When the C interstitial in AlN (charge +2, atom: Al with 4 N at 1.87 to 2.18 Å, 1 C at 1.92 Å and 3 Al at 2.63 to 2.64 Å, 1.9 Å from the defect) is calculated with PBEsol ΔSCF on r2SCAN geometries (remark: such values missed their lab check, which had only other elements), the core-level Al 2p binding-energy shift (relative to the perfect crystal) is 1.01 eV. We ran HSE06 ΔSCF on r2SCAN geometries on interstitial Ru in α-Al2O3 (R-3c) (charge -2, atom: Al with 4 O at 1.78 to 2.32 Å and 1 Ru at 2.18 Å, 2.2 Å from the defect) (remark: such values missed their lab check, which had only other elements) and found that its core-level Al 2p binding-energy shift (relative to the perfect crystal) is -2.47 eV. When an Al atom (bonded to 4 O at 1.77 to 1.86 Å; 0.9 Å into the amorphous Al2O3 from the interface) in a stack of amorphous HfO2 film on amorphous Al2O3 is calculated with HSE06 ΔSCF (remark: atoms' shifts narrowly missed their lab check; one small model of the interface; the frozen core made Al's shifts 12% off in test molecules), the core-level Al 2p binding-energy shift (relative to the mean line inside the amorphous Al2O3) is 0.16 eV. We ran HSE06 ΔSCF on an Al atom (bonded to 4 O at 1.73 to 1.83 Å; 1.0 Å into the amorphous Al2O3 from the interface) in a stack of amorphous Al2O3 on bixbyite In2O3(001) (remark: atoms' shifts narrowly missed their lab check; one small model of the interface; the frozen core made Al's shifts 12% off in test molecules) and found that its core-level Al 2p binding-energy shift (relative to the mean line inside the amorphous Al2O3) is -0.23 eV.